Calculated properties

At the r²SCAN level, CaNi4Ge6(001) (I-42m, #121) (4.4 Å film) shows a surface formation energy of 1.05 J/m^2. According to r²SCAN, the (11-20) surface of FrRhF6 (R-3) (4.0 Å film) has an electron affinity χ of 7.21 eV. At the rev-vdW-DF2 level, a tantalum dopant on a zirconium site in ZrPt2Se4Te2 (P3m1, #156) (1 in 4) shows a mean density of states in a window of roughly ±0.4 eV centred on E_F of 0.347 states/eV per atom. According to mTASK, the (100) surface of BaPd2Sn2 (P4/nmm) (9.5 Å film) has a mean density of states in a window of roughly ±0.2 eV centred on E_F of 0.495 states/eV per atom. According to r2SCAN+rVV10, MoRu2Ni(100) (Imm2, #44) (8.1 Å film) has a mean density of states in a window of roughly ±0.2 eV centred on E_F of 1.127 states/eV per atom. According to HSE, CuMoO4-III(010) (14.5 Å film) (remark: not the ground state) has an ionization potential (IP) of 8.11 eV. At the PET-MAD-S 1.6 (machine-learned potential) level, W2SiN (P2, #3) shows a Hill-averaged shear modulus G_H of 123.7 GPa, a VRH Young's modulus of 320.5 GPa, a Poisson's ratio from the Hill-averaged bulk and shear moduli of 0.295, a polycrystalline longitudinal elastic wave velocity v_l of 5.677 km/s, a shear sound speed (polycrystalline) of 3.059 km/s and an elastic Debye temperature θ_D of 433.8 K. According to HSEsol+SOC, Ta3WMo2(100) (Cmmm, #65) (9.2 Å film) has a calculated energy band gap of 0.00 eV. At the GGA-PBEsol level, LaNi2SbN (Cmcm, #63) shows a volume per atom of 15.9 Å3/atom. According to r2SCAN+SOC, the (110) surface of Hf2VC3 (I4/mmm) (4.5 Å film) has an E_vac − E_F of 3.18 eV. According to HSE, the (110) surface of LaNi2GeSb (P4/nmm) (6.4 Å film) has a mean density of states in a window of roughly ±0.2 eV centred on E_F of 0.622 states/eV per atom. At the SCAN+rVV10 level, a neutral vacancy on the zirconium sublattice (next to 12 Co and 4 Zr) in Zr3NbCo8 (Cm, #8) (36-atom cell) (remark: doubtful: the average over energy may be far from the value at the Fermi level itself, and can even change the other way) shows a mean density of states in a window of roughly ±0.4 eV centred on E_F of 1.269 states/eV per atom.